Simulation summary

a-SiO2, one Ar atom, diffusion bottleneck of a single cell, in an Si7O7 ring, centered 2.08 Å from the closest atom of the guest-free glass, closest contact d(Ar–O) = 2.70 Å by PBE0-D3(BJ) on r2SCAN+rVV10 geometries (remark: not checked against measurements; a learned potential made the glass) => ETS − E_gas for permeation (TS: highest point of the easiest path through the glass, gas: free-gas reference state) 1.08 eV, diffusion barrier (highest point on the lowest-barrier path through the glass, relative to the lowest-energy site) 1.29 eV
a-C:H with 36 at.% H (modeled as C96H54), one NH3 molecule, bottleneck of one simulation box, all-C ring of size 17, nearest atom of the unperturbed glass 1.54 Å from the center, minimum guest–host separation r(H···H) = 1.67 Å by r2SCAN+rVV10 (remark: not checked against measurements; the glass is a bond-switching model; for the intact gas, which may also react with the glass) => ETS − E_gas for permeation (TS: highest point of the easiest path through the glass, gas: free-gas reference state) 1.79 eV, diffusion barrier (highest point on the lowest-barrier path through the glass, relative to the lowest-energy site) 2.19 eV, ZPE-corrected minus uncorrected permeation barrier 0.13 eV
amorphous Si3N4, one Ar atom, at one cell's bottleneck, centred 1.92 Å from the nearest atom of the undisturbed glass, closest contact Ar to N 2.36 Å by r2SCAN on r2SCAN+rVV10 geometries (remark: not checked against measurements; a learned potential made the glass; bonds of the glass change; the gas only turns or shifts at the saddle; counted from a lower form of the glass; a lower path may be missing) => ETS − E_gas for permeation (TS: highest point of the easiest path through the glass, gas: free-gas reference state) 8.65 eV, diffusion barrier (highest point on the lowest-barrier path through the glass, relative to the lowest-energy site) 6.93 eV
silicon oxycarbide (amorphous, 9 at% C, 0 at% H, model formula Si42C10O64), one NH3 molecule, bottleneck of one cell, ring = 9 Si + 2 C + 7 O, d(bottleneck center–nearest atom) = 1.57 Å in the unperturbed host, guest–host d_min = 1.70 Å for H···O by rev-vdW-DF2 on r2SCAN+rVV10 geometries (remark: not checked against measurements; the glass is a bond-switching model; for the intact gas, which may also react with the glass) => ETS − E_gas for permeation (TS: highest point of the easiest path through the glass, gas: free-gas reference state) 1.86 eV, diffusion barrier (highest point on the lowest-barrier path through the glass, relative to the lowest-energy site) 2.67 eV
hydrogenated silicon nitride glass (SiN:H, H atomic fraction 20%) represented by Si44N62H26, one N2 molecule, diffusion bottleneck in a single cell, Si6N6 ring, centred 1.07 Å from the closest atom of the pristine glass, closest contact N···H at 2.14 Å by r2SCAN on r2SCAN+rVV10 geometries (remark: not checked against measurements; the glass is a bond-switching model; for the intact gas, which may also react with the glass) => ETS − E_gas for permeation (TS: highest point of the easiest path through the glass, gas: free-gas reference state) 3.94 eV, diffusion barrier (highest point on the lowest-barrier path through the glass, relative to the lowest-energy site) 4.06 eV
porous organosilicate glass (SiCOH) with a CH3:Si ratio of 2:3 (Si27C18O45H54 model), one NH3 molecule, at the limiting aperture of a single model cell, centered 2.65 Å from the closest atom of the undeformed glass, with a nearest contact of 2.60 Å from diffusant N to network H by r2SCAN on r2SCAN+rVV10 geometries (remark: not checked against measurements; the glass is a bond-switching model) => ETS − E_gas for permeation (TS: highest point of the easiest path through the glass, gas: free-gas reference state) -0.13 eV, diffusion barrier (highest point on the lowest-barrier path through the glass, relative to the lowest-energy site) 0.09 eV
a-Al2O3, one H2 molecule, at the diffusion-path bottleneck for a single cell, surrounding ring of 6 Al and 6 O, nearest atom of the undisturbed glass 1.62 Å from the centre, closest gas–glass pair H–Al at 1.91 Å by PBE0-D3(BJ) on r2SCAN+rVV10 geometries (remark: not checked against measurements; a learned potential made the glass) => ETS − E_gas for permeation (TS: highest point of the easiest path through the glass, gas: free-gas reference state) 2.51 eV, diffusion barrier (highest point on the lowest-barrier path through the glass, relative to the lowest-energy site) 2.56 eV
low-k organosilicate glass (SiCOH) with a 1:3 CH3:Si ratio (Si30C10O55H30 supercell), one Cl2 molecule by rev-vdW-DF2 on r2SCAN+rVV10 geometries (remark: not checked against measurements; the glass is a bond-switching model; in some cells a lower path may be missing, or the top is approximate, as no saddle converged) => activation energy for permeation, from the gas phase to the top of the easiest path through the glass (median of 5 cells) 0.52 eV, migration barrier from the lowest-energy site to the highest saddle point on the most favorable path through the glass, median across 5 simulation cells 1.05 eV
a-HfSiO4, one triplet O2 molecule, at the bottleneck of one cell, ring of 3 Hf, 4 Si and 7 O atoms, centered 1.56 Å from the nearest atom of the unperturbed glass, shortest contact O–O 2.44 Å by PBE0-D3(BJ) on r2SCAN+rVV10 geometries (remark: not checked against measurements; a learned potential made the glass; the search can miss sites where the gas takes an electron or reacts) => ETS − E_gas for permeation (TS: highest point of the easiest path through the glass, gas: free-gas reference state) 1.80 eV, diffusion barrier (highest point on the lowest-barrier path through the glass, relative to the lowest-energy site) 2.03 eV
hydrogenated amorphous silicon carbonitride (SiCN:H) with 21% H (modelled as Si46N32C26H28), one CH4 molecule by r2SCAN on r2SCAN+rVV10 geometries (remark: not checked against measurements; the glass is a bond-switching model; for the intact gas, which may also react with the glass) => activation energy for permeation, from the gas phase to the top of the easiest path through the glass (median of 5 cells) 3.21 eV
a-Si4O5N2, one CO2 molecule, bottleneck of one cell, ring = 8 Si + 4 N + 4 O, d(bottleneck center–nearest atom) = 1.93 Å in the unperturbed host, guest–host d_min = 2.29 Å for C···O by r2SCAN+rVV10 (remark: not checked against measurements; a learned potential made the glass; for the intact gas, which may also react with the glass) => ETS − E_gas for permeation (TS: highest point of the easiest path through the glass, gas: free-gas reference state) 2.72 eV, diffusion barrier (highest point on the lowest-barrier path through the glass, relative to the lowest-energy site) 3.12 eV, ZPE-corrected minus uncorrected permeation barrier 0.06 eV
a-HfO2, one Kr atom, diffusion bottleneck of a single cell, in an Hf4O4 ring, centered 1.99 Å from the closest atom of the guest-free glass, closest contact d(Kr–O) = 2.47 Å by PBE0-D3(BJ) on r2SCAN+rVV10 geometries (remark: not checked against measurements; a learned potential made the glass; bonds of the glass change; a lower path may be missing) => ETS − E_gas for permeation (TS: highest point of the easiest path through the glass, gas: free-gas reference state) 5.83 eV, diffusion barrier (highest point on the lowest-barrier path through the glass, relative to the lowest-energy site) 3.75 eV
a-AlN, one He atom, at the diffusion-path bottleneck for a single cell, surrounding ring of 4 Al and 4 N, nearest atom of the undisturbed glass 1.26 Å from the centre, closest gas–glass pair He–Al at 2.00 Å by rev-vdW-DF2 on r2SCAN+rVV10 geometries (remark: not checked against measurements; a learned potential made the glass; bonds of the glass change) => ETS − E_gas for permeation (TS: highest point of the easiest path through the glass, gas: free-gas reference state) 2.73 eV, diffusion barrier (highest point on the lowest-barrier path through the glass, relative to the lowest-energy site) 2.43 eV
a-ZrO2, one H2 molecule, diffusion bottleneck of a single cell, in an Zr4O4 ring, centered 1.66 Å from the closest atom of the guest-free glass, closest contact d(H–O) = 1.57 Å by rev-vdW-DF2 on r2SCAN+rVV10 geometries (remark: not checked against measurements; a learned potential made the glass; for the intact gas, which may also react with the glass) => ETS − E_gas for permeation (TS: highest point of the easiest path through the glass, gas: free-gas reference state) 2.09 eV, diffusion barrier (highest point on the lowest-barrier path through the glass, relative to the lowest-energy site) 1.71 eV
hydrogenated amorphous silicon-carbon alloy (a-SiC:H) with 42 at.% H (model composition Si40C44H60), one HCl molecule, in the limiting constriction of one cell, whose centre lies 1.48 Å from the nearest atom of the undistorted network, shortest contact 0.96 Å for H···H by rev-vdW-DF2 on r2SCAN+rVV10 geometries (remark: not checked against measurements; the glass is a bond-switching model; for the intact gas, which may also react with the glass; the gas reacts beyond the saddle) => ETS − E_gas for permeation (TS: highest point of the easiest path through the glass, gas: free-gas reference state) 2.45 eV, diffusion barrier (highest point on the lowest-barrier path through the glass, relative to the lowest-energy site) 2.11 eV
B- and P-doped silica glass with B:P:Si = 3:2:14 (simulated as Si28B6P4O75), one CH4 molecule, bottleneck of one cell, ring = 5 Si + 2 B + 7 O, d(bottleneck center–nearest atom) = 1.98 Å in the unperturbed host, guest–host d_min = 2.03 Å for H···O by rev-vdW-DF2 on r2SCAN+rVV10 geometries (remark: not checked against measurements; the glass is a bond-switching model; bonds of the glass change; counted from a lower form of the glass) => ETS − E_gas for permeation (TS: highest point of the easiest path through the glass, gas: free-gas reference state) 2.19 eV, diffusion barrier (highest point on the lowest-barrier path through the glass, relative to the lowest-energy site) 2.41 eV
a-SiOCN containing 11 at.% H (Si40O40N18C10H14 cell), one Ne atom, bottleneck of one cell, ring = 7 Si + 2 N + 5 O, d(bottleneck center–nearest atom) = 1.73 Å in the unperturbed host, guest–host d_min = 2.31 Å for Ne···O by r2SCAN+rVV10 (remark: not checked against measurements; the glass is a bond-switching model) => ETS − E_gas for permeation (TS: highest point of the easiest path through the glass, gas: free-gas reference state) 1.00 eV, diffusion barrier (highest point on the lowest-barrier path through the glass, relative to the lowest-energy site) 1.15 eV, ZPE-corrected minus uncorrected permeation barrier 0.04 eV
a-Al2SiO5, one triplet O2 molecule, at the bottleneck of one cell, ring of 3 Al, 4 Si and 7 O atoms, centered 1.56 Å from the nearest atom of the unperturbed glass, shortest contact O–O 2.28 Å by rev-vdW-DF2 on r2SCAN+rVV10 geometries (remark: not checked against measurements; a learned potential made the glass; bonds of the glass change; the search can miss sites where the gas takes an electron or reacts) => ETS − E_gas for permeation (TS: highest point of the easiest path through the glass, gas: free-gas reference state) 2.72 eV
SiO2 (amorphous, Si:OH = 6:1, model formula Si36O75H6), one Ar atom, at the limiting aperture of a single model cell, centered 0.73 Å from the closest atom of the undeformed glass, with a nearest contact of 2.52 Å from diffusant Ar to network H by r2SCAN on r2SCAN+rVV10 geometries (remark: not checked against measurements; the glass is a bond-switching model) => ETS − E_gas for permeation (TS: highest point of the easiest path through the glass, gas: free-gas reference state) 1.15 eV, diffusion barrier (highest point on the lowest-barrier path through the glass, relative to the lowest-energy site) 1.19 eV
a-Si2N2O, one Kr atom, one simulation cell's bottleneck, Si6N2O4 ring, centered 1.98 Å from the closest atom of the pristine glass, closest contact Kr···N = 2.44 Å by rev-vdW-DF2 on r2SCAN+rVV10 geometries (remark: not checked against measurements; a learned potential made the glass) => ETS − E_gas for permeation (TS: highest point of the easiest path through the glass, gas: free-gas reference state) 4.92 eV, diffusion barrier (highest point on the lowest-barrier path through the glass, relative to the lowest-energy site) 5.19 eV
a-SiCN:H with 39 at.% H (modeled as Si36N22C28H54), one He atom, at the limiting aperture of a single model cell, centered 1.88 Å from the closest atom of the undeformed glass, with a nearest contact of 2.17 Å from diffusant He to network H by PBE0-D3(BJ) on r2SCAN+rVV10 geometries (remark: not checked against measurements; the glass is a bond-switching model) => ETS − E_gas for permeation (TS: highest point of the easiest path through the glass, gas: free-gas reference state) 0.09 eV, diffusion barrier (highest point on the lowest-barrier path through the glass, relative to the lowest-energy site) 0.13 eV